Computed values

| formula | symmetry | method | result |
|---|---|---|---|
| EuMg2Ge2 | Fmmm | PBEsol | unit cell dimension a 6.138 Å; b-axis lattice constant 6.147 Å; unit-cell edge length c 11.53 Å; mass density 5.281 g/cm³; average distance from each atom to its closest neighbor 2.749 Å; average distance between Ge and its 5 nearest neighbours 2.673 Å |
| Ba3SrPt | R-3m | PBEsol | unit cell dimension a 8.779 Å; unit-cell edge length c 10.74 Å |